First-principles data

(Mg, Si) co-doped layered hexagonal GaN with 8.33% Mg and 8.33% Si on the cation sites, layers held flat, pinned to the wurtzite polymorph's (0001) surface mesh, biaxial in-plane strain of +2%, cation disorder from a single Ga<sub>40</sub>Mg<sub>4</sub>Si<sub>4</sub>N<sub>48</sub> SQS; r²SCAN (remark: not checked against measurements); relative energy with respect to the wurtzite film: 446.7 meV per formula unit
rutile GeO2 in P42/mnm, Si on Ge's site next to a vacancy of O, charge +2, C2v symmetry; RPBE at r2SCAN's lattice; smallest bond length r(Si–O) at the defect centre: 1.665 Å
O2 Si1 in P4<sub>1</sub>2<sub>1</sub>2, α-cristobalite type, uniaxial-stress tension in the [100] direction, remaining stresses relaxed; r²SCAN; transverse strain ε<sub>⊥</sub> orthogonal to [010] and the load under an applied tensile strain of 8.8%: 0.7 %; transverse strain ε<sub>⊥</sub> orthogonal to [010] and the load under an applied tensile strain of 9.1%: 0.5 %; transverse strain ε<sub>⊥</sub> orthogonal to [010] and the load under an applied tensile strain of 9.4%: 0.3 %; transverse strain ε<sub>⊥</sub> orthogonal to [010] and the load under an applied tensile strain of 10%: -0.1 %; transverse strain ε<sub>⊥</sub> orthogonal to [010] and the load under an applied tensile strain of 12.5%: -2.1 %; transverse strain ε<sub>⊥</sub> orthogonal to [010] and the load under an applied tensile strain of 15%: -4.0 %
a free-standing (110) film of 8 cation layers cut from monoclinic (P21/c) Hf0.5Zr0.5O2, Hf and Zr in alternate planes, with 1 NH3 taken up on each face per 38 Å² cell; r2SCAN+rVV10 (remark: not checked against measurements; sensitive to the arrangement of H); interplanar spacing of cation planes 7 and 8, indexed from the surface with the higher vacuum energy level: 1.276 Å
CH<sub>3</sub>OH adsorbed on F-precovered Rh(111) with 9.9 F atoms per nm², cell cross-section 1.01 nm^2; rev-vdW-DF2 (remark: this method missed its lab check on clean surfaces); energy of adsorption (negative = exothermic): -1.60 eV; change in E<sub>ads</sub> with respect to the pristine surface (positive = less strongly bound): -0.94 eV
a single Re adatom on Cu(100); RPBE (remark: the same calculation in r2SCAN+rVV10 missed its lab check on barriers; functionals disagree on its spin); E<sub>d</sub> (hopping, easiest direction): 0.693 eV; adatom–substrate atom exchange barrier: 0.473 eV
amorphous Al<sub>2</sub>O<sub>3</sub> with an OH coverage of 7.2 nm⁻², etch step *Al + *OH + HBr(g) → *Al-Br + H2O(g) (HBr turning OH into H2O), 1.11 nm^2 surface supercell; RPBE//r2SCAN+rVV10 (remark: not checked against measurements; a higher saddle may lie on the way; a lower path may exist; one patch of a glass that a learned potential made; other bonds change too; the saddle covers only a later part of the step; the surface is metastable, as it has a lower form); reaction barrier with respect to the adsorbed reactant: 0.14 eV
bond scission of adsorbed Al(C2H5)Cl2 that gives AlCl2* and C2H5* on the Al-terminated (100) surface of NiAl; harmonic transition-state theory on rev-vdW-DF2 (remark: this method missed its lab check on barriers); log10 of the forward rate constant in s⁻¹ at 200 °C: 6.0; log10 of the forward rate constant in s⁻¹ at 300 °C: 7.1; log10 of the forward rate constant in s⁻¹ at 400 °C: 7.8; log₁₀(k_−1/s⁻¹), reverse step, per site with θ = 1 for each reacting adsorbate, T = 300 °C: 7.2; log10 of the probability of reaction per surface impingement from the gas at 300 °C: 0.0